| crystal | space group | theory | N(E) within ~0.2 eV of E<sub>F</sub> [states/eV per atom] |
|---|---|---|---|
| AgIr<sub>2</sub>Rh<sub>3</sub> | P3m1, #156 | optB88-vdW | 1.354 |